DFT results

Compound  Symmetry  System  Method  Remark  Result
zinc-blende ZnSe  F-43m  vacancy of Se next to a vacancy of Se, charge +2, atom: Zn with 3 Se at 2.36 to 2.38 Å, 3.1 Å from the defect  HSE06 ΔSCF on r2SCAN geometries  such values missed their lab check, which had only other elements  Zn 2p core-level shift relative to the perfect crystal 1.25 eV
pristine Ru(0001)  -  band of the wag of CH2 bonded to C and three Ru (mixed with the twist of CH2 bonded to C and three Ru; antisymmetric deformation of CH3 bonded to C; one mode per cell) at the reacting site before the step Et* + H* → C2H6 (earlier: C2H6 dissociates at a bond to H), 1.0 nm² cell  r2SCAN+rVV10  not checked against measurements  IR band intensity per simulation cell (electric field along the surface normal) 1.9 km/mol
amorphous InGaZnO_x (In/Ga/Zn molar ratio 1/3/6)  -  Zn atom (with a share of the trapped electrons; neighbours O at 1.93, 2.06 and 2.09 Å; nearest metal Ga at 2.47 Å; 1.67 Å from the defect) at an O vacancy holding one H (charge -1; as H on metal; the missing O was bonded to 1 Ga and 3 Zn; nearest metals Zn at 1.7 Å, Ga at 1.8 Å, Zn at 2.1 Å, Zn at 2.1 Å and Ga at 3.4 Å)  DFT (r2SCAN)  such values missed their lab check; a learned potential made the glass; it may ionize in a larger cell; metals trap two of the electrons, and in HSE06 such forms are almost never as stable as charge +1  ⁶⁷Zn quadrupolar coupling constant C_Q 14.6 MHz; η (EFG) 0.12
Si2N2O  Cmc2_1  vanadium dopant on a Si site, charge -1, spin 1, about C1 symmetry, nucleus: Si with 1 O at 1.64 Å and 3 N at 1.67 to 1.74 Å, 3.2 Å from the atom with the most spin  hybrid DFT (HSE06)  the isotropic part lacks core polarization  A_iso(²⁹Si) -10.7 MHz; anisotropic part b of the silicon-29 hyperfine interaction (where A∥ = a + 2b) -0.79 MHz
interstitial Si near the interface of Si4O5N2 on Si(001)  -  1.6 Å into the Si from interface 1, bonded to 5 Si at charge +2, bonded to 4 Si at charge -1  hybrid DFT (HSE06)  one site in one model; the defect moves or rebonds away from this site; its depth differs with its charge; this method missed its lab check  Et − Ev (+2/+1), Si 0.05 eV; EC − Et (+2/+1, Si) 1.08 eV; Et − Ev (+2/+1), a-Si4O5N2 2.55 eV; E_CBM(a-Si4O5N2) − ε(+2/+1) 3.45 eV
α-cristobalite SiO2(101) with a single-silanol density of 4.9 nm⁻²  -  band of the Si-O stretch of O bonded to Hf and Si (mixed with the Hf-O stretch of O bonded to Hf and Si; one mode per cell) at the reacting site after the step Hf-O-H* + Hf(NMe2)4 → Hf-O-Hf(NMe2)3* + HNMe2 (earlier: HfCl4 binds at O-H and loses Cl as HCl, then H2O replaces the grafted group's Cl with OH, releasing HCl (three times)), 1.6 nm² cell  r2SCAN+rVV10  the product may have lower forms  d_avg of the bonds involved in the stretching mode 1.609 angstrom; interatomic force constant along the bond axis, from the Cartesian Hessian 26.0 eV/Å²; relative contribution of the named vibration to the band 51 %
P21/c HfO2 with 6.25% of the cations replaced by Ba and 12.5% by Ta  -  stress-free, one quasi-random Hf26Ta4Ba2O64 cell  r2SCAN+rVV10  -  effective coordination number of Ta 6.0; average bond length of Ta 2.012 angstrom; effective coordination number of Hf 6.3; average bond length of Hf 2.116 angstrom; effective coordination number of Ba 7.1; average bond length of Ba 2.518 angstrom
N_O near the Al2SiO5/GaN(0001) interface  -  0.8 Å into the amorphous Al2SiO5 from interface 1, the Ga face, (0001), of GaN against Al2SiO5, at a site bonded to 2 Al + 1 Ga, Fermi level at the VBM of GaN, against N2 molecules and O2 molecules  hybrid DFT (HSE06)  one site in one model; not converged with the cell's size; not checked against measurements  defect formation energy E_f for q = +3 2.68 eV; defect formation energy E_f for q = +2 2.46 eV; defect formation energy E_f for q = +1 4.19 eV
amorphous In-Zn oxide (In:Zn = 1:1)  -  In atom (neighbours O at 2.12, 2.43 and 2.45 Å; H at 1.76 Å; nearest metal Zn at 3.09 Å; 1.69 Å from the defect) with the most spin in its sphere at an O vacancy with one H 2.7 Å away (charge 0; as H on metal; the missing O was bonded to 2 In and 1 Zn; the metals nearest to the vacant site are In at 1.7 Å, Zn at 2.1 Å, In at 2.2 Å, In at 3.1 Å and Zn at 3.7 Å)  HSE06 on r2SCAN geometries  not checked against measurements; a learned potential made the glass; this method's Ga and In couplings were 30 to 70% too small in two measured radicals; the isotropic part lacks core polarization; this form is never the stable one in HSE06  a_iso(¹¹⁵In) 2324 MHz; smallest-magnitude principal value of the ¹¹⁵In hyperfine tensor 2187 MHz; principal hyperfine parameter Aii of ¹¹⁵In (second largest in magnitude) 2193 MHz; principal value of A(¹¹⁵In) with the largest magnitude 2592 MHz
hydroxylated (001) surface of monoclinic HfO2 with 7.6 bridging OH groups per nm²  -  surface O atom (bonded to O and 3 Hf; 3.4 Å below the adsorbate-free surface's top heavy atom) beside reacted F2 (split into 2 × F (on Hf)), coverage 0.95 per nm²  PBEsol ΔSCF on r2SCAN+rVV10 geometries  its lab check passed, but had no case like this; other products may be lower; less sure, as electrons probably drifted into a level that the hole pulls down  O 1s core-level binding energy (CLBE, from the surface's pre-adsorption vacuum level, aligned to one measured peak) 538.01 eV; binding energy offset of the oxygen 1s photoemission peak from the substrate's own peak 2.60 eV
monoclinic ZrO2  -  Mg_Zr-C_O pair, charge -1, spin 1/2, on the O site with 3 Zr at a mean 2.09 Å, about C1 symmetry, nucleus: Zr with 6 O at 2.10 to 2.29 Å and 1 C at 2.38 Å, 2.38 Å from the atom with the most spin  hybrid DFT (HSE06)  this charge is never the stable one; the isotropic part lacks core polarization  axial hyperfine parameter b of ⁹¹Zr (defined by A∥ = a + 2b) -9.59 MHz
Zr  P6_3/mmc  Fe diffusion via vacancies, on Zr's site, paired with a vacancy of Zr  PBEsol on r2SCAN geometries  not checked against measurements  migration barrier within the (001) plane 0.72 eV; upper bound on the 3D migration barrier 0.72 eV; highest saddle-point energy for solute jumps, relative to the most stable solute–vacancy pair 0.74 eV; solute–vacancy binding energy (positive = attractive) 0.06 eV
atomic H adsorbed on Ir(111) precovered with 2.5 hfac per nm²  -  1.61 nm² cell, hfac: hexafluoroacetylacetonate  r2SCAN+rVV10//rev-vdW-DF2  the same calculation in rev-vdW-DF2 missed its lab check on clean surfaces  energy of formation from H2(g) -0.58 eV
[Cr(NH3)(H2O)5]²⁺(aq)  -  octahedral, quintet  ωB97M-V/SMD//B3LYP-D4 with no outer waters  -  WBI(Cr–NH3) 0.32; lowest Cr–H2O bond order (Wiberg) 0.11; largest Cr–O(water) Wiberg bond index 0.24
bare silicon (001) surface with a 2×1 reconstruction  -  band of the wag of GeH2 bonded to two Ge (one mode per cell) at the reacting site after the step Ge2H6(g) → Ge2H5* + H* (at neighbouring atoms of two dimers in one row (bare Si and bare Ge)), 2.4 nm² cell  r2SCAN+rVV10  not checked against measurements; the product may have lower forms  IR band intensity per simulation cell (electric field along the surface normal) 39 km/mol
wurtzite GaN  P6_3mc  Rh_i defect, charge 0, spin 1/2, about C1 symmetry, nucleus: Ga with 4 N at 1.91 to 2.04 Å and 1 Rh at 2.50 Å, 2.5 Å from the atom with the most spin  DD-PBE0 on HSE06 geometries  -  ⁶⁹Ga quadrupolar coupling constant CQ -20.0 MHz; net spin within the atom's Voronoi cell 0.004 electrons